Simulation summary

When Cu₂ZnSnSe₂S₂ [No. 5] is calculated with DFT-r2SCAN, the mass per unit volume is 5.17 g/cc, the energy above the convex hull of competing phases is 18 meV/atom and the atomization energy per atom is 3.44 eV/atom. When Ba₂Ta₂O₇ [No. 63] (carriers: electrons) is calculated with DFT-HSE06, the HSE06 electron effective mass along the lightest direction without SOC is 0.52 m_e, the largest principal electron effective mass (HSE06, no spin-orbit coupling) is 7.09 m_e, the assured electron DOS mass mde calculated with the HSE06 hybrid functional neglecting spin–orbit coupling is 1.58 m_e, the n-type Fermi surface complexity factor Nv*K* (HSE06 without SOC) is 1.4, the assured Nv*K* for electrons (HSE06 w/o SOC) is 1.4 and the min[E_CB2(k) − E_CB1(k)] near the CBM (HSE06, SOC neglected) is 0.03 eV. When antiperovskite Nd₃PbN [No. 221] is calculated with r²SCAN, for the best-conducting or the mean polarisation (remark: above a zero of ε1 at 0.78 eV that is too damped to count), the energy of the first plasmon for the polarisation of highest conductivity or averaged over polarisations is 10.80 eV. When HgZn₂S₃ [No. 36] is calculated with r²SCAN+rVV10, the formation energy is -0.71 eV/atom.